{"formula": "Mo2VReS8", "sg": "Pmm2", "case": "neutral Mo on the S site (Mo_{S}) (next to 2 Mo and 1 Re), 24-atom supercell", "xc": "optB88-vdW", "density of states within about 0.4 eV of the Fermi level [states/eV per atom]": 0.326}
{"formula": "Si4GeC3", "sg": "P-43m", "case": "neutral Ge-on-Si antisite, 32-atom cell", "xc": "PBE", "density of states within about 0.4 eV of the Fermi level [states/eV per atom]": 0.118}
{"formula": "PTaC2", "case": "freestanding sheet", "xc": "optB88-vdW", "density of states within about 0.4 eV of the Fermi level [states/eV per atom]": 0.298}
{"formula": "C14 YOs2", "sg": "P63/mmc", "case": "Sc substituting for Y, 8.33% Sc", "xc": "LAK", "density of states within about 0.4 eV of the Fermi level [states/eV per atom]": 0.846}
{"formula": "NiCr2O4", "sg": "I4_1/amd", "case": "Au dopant on a Ni site (Au_{Ni}), 1-in-4 replacement", "xc": "PBEsol", "density of states within about 0.4 eV of the Fermi level [states/eV per atom]": 0.477, "spin polarisation near the Fermi level [%]": 98.44, "net spin moment of the cell [μB]": 17, "largest spin moment on one atom [μB]": 2.654}
{"formula": "Ti12AlIn3N4", "sg": "Im-3m", "xc": "PBE", "density of states within about 0.4 eV of the Fermi level [states/eV per atom]": 1.025, "energy of mixing from Ti3AlN and Ti3InN in the Pm-3m structure [meV/atom]": 1.457}
{"formula": "SiGe", "sg": "C2/c", "xc": "r2SCAN", "density of states within about 0.4 eV of the Fermi level [states/eV per atom]": 0.123}
{"formula": "In3Al3N4P2", "sg": "P3m1", "xc": "PBE", "density of states within about 0.4 eV of the Fermi level [states/eV per atom]": 0.088}